At the PBEsol level, ordered SnSbO2I0.5Cl0.5 (No. 38) (remark: doubtful: it relaxed to a cell whose proportions differ from the given one's by over 8%) shows an average high-frequency dielectric constant of 7.572 and an isotropically averaged refractive index n(λ → ∞) of 2.752.
According to PBEsol, SrAsH (R3m) has an average high-frequency dielectric constant of 8.085 and an isotropically averaged refractive index n(λ → ∞) of 2.843.
At the PBEsol level, ordered CuAl0.5Ga0.5O2 (No. 10) (1 + 1 superlattice) shows an average high-frequency dielectric constant of 5.872 and an isotropically averaged refractive index n(λ → ∞) of 2.423.
In experiments on KBr (Fm-3m), the electronic permittivity is 2.39 (rock salt) and the refractive index is 1.56 (at 632 nm). At the PBEsol level, rocksalt KBr shows an average high-frequency dielectric constant of 2.617, an isotropically averaged refractive index n(λ → ∞) of 1.618 and a birefringence Δn (n_e − n_o) of 0.000.
At the r²SCAN+D3(BJ) level, CsKCAs2 (C2/m) (2 + 2 superlattice) shows an average high-frequency dielectric constant of 4.022 and an isotropically averaged refractive index n(λ → ∞) of 2.005.
At the EV93 level, ordered AlSb0.5As0.5 (No. 65) (1 + 1 superlattice) shows an average high-frequency dielectric constant of 9.304, a strong-absorption onset (α = 10 μm⁻¹) of 2.657 eV, a power reflection coefficient at 589 nm of 31.95 %, an optical constant n at 589 nm of 3.599, an absorption index k at 589 nm of 0.080 and an optical constant n at 193 nm of 0.958.
According to PBEsol, ordered HfAuIn0.5Ga0.5 (No. 160) (1 + 1 superlattice) (remark: doubtful) has an average high-frequency dielectric constant of 21.22 and an isotropically averaged refractive index n(λ → ∞) of 4.607.
In experiments on AlN (F-43m), the electronic permittivity is 4.2 (zinc blende). In experiments on AlN (P63mc), the refractive index is 2.15 (infrared). At the PBEsol level, AlN (No. 216) shows an average high-frequency dielectric constant of 4.638, an isotropically averaged refractive index n(λ → ∞) of 2.154 and a birefringence Δn (n_e − n_o) of 0.000.
At the PBEsol level, ordered KZr0.5Ti0.5O3 (No. 8) (1 + 1 superlattice) shows an average high-frequency dielectric constant of 4.468 and an isotropically averaged refractive index n(λ → ∞) of 2.114.